{"formula": "Y3Fe8Ni intermetallic", "sg": "No. 166", "xc": "DFT-r2SCAN", "local magnetic moment on Ni [μ_B]": 0.65}
{"formula": "Ti4GaC2Se", "sg": "P-6m2", "xc": "DFT-r2SCAN", "average atomic basin volume of titanium from Bader analysis [Å^3]": 9.4, "average atomic basin volume of gallium from Bader analysis [Å^3]": 23.0, "average atomic basin volume of carbon from Bader analysis [Å^3]": 13.7, "average atomic basin volume of selenium from Bader analysis [Å^3]": 20.5}
{"formula": "MgGa2Cl6 (magnesium gallium chloride)", "sg": "No. 15", "xc": "r²SCAN+rVV10", "avg. Bader charge (Mg) [e]": 1.73, "avg. Bader charge (Ga) [e]": 1.13, "avg. Bader charge (Cl) [e]": -0.67}
{"formula": "CsLiGa2H8 (cesium lithium gallium hydride)", "sg": "No. 148", "xc": "r²SCAN shifted to the HSE06 gap", "n∞": 1.67, "optical dielectric constant": 2.78, "index of refraction n for 589 nm light": 1.70, "static electronic birefringence": 0.011, "birefringence value (Δn) at λ = 589 nm": 0.012, "Abbe number Vd": 31}